formula & symmetry & functional & magnetization M [Bohr magnetons per atom] \\
\hline
CuZrVS4 & Imma & r2SCAN & 0.29 \\